Computed values

1. CdZn₄S₂Te₃ (Cm, monoclinic): revPBE0 computed largest gap near EF 2.158 eV, computed E_gap (HOMO-LUMO) 2.158 eV
2. Al7PAs6 (R3m), neutral Al-on-As antisite (site 5 of 6), 42-atom cell: PBEsol (remark: doubtful) computed largest gap near EF 0.298 eV
3. Mo₂GaC MAX phase (101̄0) surface (P6₃/mmc, hexagonal), 13.1 Å film: HISS computed Eg 0.00 eV; vs expt.: bulk Mo2GaC (MAX phase, P63/mmc): band gap = 0 eV (a metal, no gap)
4. LiFeW2O8 (C2/c), Ni substituting for Fe, 1 in 4: r2SCAN (remark: not the ground state; doubtful: two programs disagree under PBEsol) net μ_spin per cell 16 μ_B